With r²SCAN+rVV10, we obtain for SnSiS3 [P21/c] an elastic constant (C44) of 23.0 GPa, an elastic constant (C55) of 18.8 GPa, an elastic constant (C66) of 14.4 GPa, an elastic constant (C15) of -2.9 GPa, an elastic constant (C25) of 2.8 GPa and an elastic constant (C35) of -12.7 GPa.
With DFT-r2SCAN, we obtain for BaPd4In6 [P-6m2] a width of hyperbolic range of 0.00 eV and a mean interband ε2 from 800 to 2500 nm of 51.
With DFT-r2SCAN, we obtain for Ba6Au3Zn [P21/m] a nearest neighbours (Au–Au) of 2.98 Å, a nearest neighbours (Ba–Au) of 3.24 Å and a nearest neighbours (Au–Zn) of 3.26 Å.
Calculations on Mg2Am3Sb3O14 [R-3m] with r²SCAN shifted to the HSE06 gap yield a refractive index at 589 nm (across c) of 2.17 and a refractive index at 589 nm (along c) of 2.03.
Calculations on W3MoSe4S4 [P-6m2] with r²SCAN+rVV10 yield a field gradient Vzz (Mo) of -8.45 ×10²¹ V/m², a field gradient's asymmetry (Mo) of 0.00, a quadrupole coupling size (Mo) of 4.49 MHz and a highest NQR line (Mo) of 1.35 MHz.
Calculations on SrAu5Si2 [Immm] with DFT-r2SCAN yield a field gradient Vzz (Sr) of 2.60 ×10²¹ V/m², a field gradient's asymmetry (Sr) of 0.78, a quadrupole coupling size (Sr) of 19.1 MHz, a highest NQR line (Sr) of 3.03 MHz, a field gradient Vzz (Si) of 3.57 ×10²¹ V/m² and a field gradient's asymmetry (Si) of 0.55.
With DFT-r2SCAN, we obtain for Fe2Si [Cmcm] a volume of 11.4 Å³/atom.
With r²SCAN+U shifted to the HSE06 gap, we obtain for CsPbCrF6 [Imma] a refractive index at 589 nm (along a) of 1.60, a refractive index at 589 nm (along b) of 1.63 and a refractive index at 589 nm (along c) of 1.62.
Calculations on Fr3InGa8 [I-4m2] with DFT-r2SCAN yield a mean Bader basin volume (Fr) of 37.9 Å³, a mean Bader basin volume (In) of 29.6 Å³ and a mean Bader basin volume (Ga) of 24.4 Å³.
Calculations on Ta2CrSi6 [C222] with DFT-r2SCAN yield an electrons per atom (filled shells, Ta 5d) of 4.5, a band centre from the Fermi level (filled shells, Ta 5d) of -3.19 eV, an electrons per atom (filled shells, Cr 3d) of 5.4, a band centre from the Fermi level (filled shells, Cr 3d) of -2.29 eV, an electrons per atom (filled shells, Si 3p) of 2.7 and a band centre from the Fermi level (filled shells, Si 3p) of -4.81 eV.
Calculations on ZrIr4Zn2Sn [P4/mmm] with DFT-r2SCAN yield an electrons per atom (filled shells, Zr 4d) of 3.1, a band centre from the Fermi level (filled shells, Zr 4d) of -3.45 eV, an electrons per atom (filled shells, Ir 5d) of 8.3, a band centre from the Fermi level (filled shells, Ir 5d) of -2.92 eV, an electrons per atom (filled shells, Zn 3d) of 10 and a band centre from the Fermi level (filled shells, Zn 3d) of -7.46 eV.
Calculations on Rb4Ca3Br10 [I4/mmm] with r²SCAN+rVV10 yield an electron mass (in the ab plane) of 0.38 m_e and an electron mass (along c) of 0.40 m_e.